{"formula": "reaction Mo((CH3)3CN)2(N(CH3)2)2(NH2)* → Mo((CH3)3CN)2(N(CH3)2)2(NH)* + H* on Mo/N-terminated β-Mo2N(001)", "xc": "RPBE//rev-vdW-DF2", "activation barrier from the adsorbed reactant [eV]": 0.88}
{"formula": "breakdown of Al(CH₃)₂I already adsorbed on molybdenum (321) into Al(CH₃)I* and CH₃*", "xc": "rev-vdW-DF2", "remark": "this method missed its lab check; the saddle is mainly another motion than the bond's breaking; a reactant or product has no intact minimum; further bonds break past the saddle", "activation barrier from the adsorbed reactant [eV]": 0.04, "energy of the transition state relative to the gas-phase reactant [eV]": -3.09}
{"formula": "decomposition of chemisorbed or physisorbed HCO to surface-bound CH and O on Al/Ni-terminated NiAl(110)", "xc": "rev-vdW-DF2", "remark": "this method missed its lab check", "activation barrier from the adsorbed reactant [eV]": 0.58}
{"formula": "Rh(CH₂CHCH₂)₃(ads) → Rh(CH₂CHCH₂)₂(CH₂CCH₂)(ads) + H(ads) on Si-terminated RhSi(011) (MnP type, axes b < a < c)", "xc": "r2SCAN+rVV10//rev-vdW-DF2", "remark": "the same calculation in rev-vdW-DF2 missed its lab check", "activation barrier from the adsorbed reactant [eV]": 0.86, "energy of the transition state relative to the gas-phase reactant [eV]": -0.66}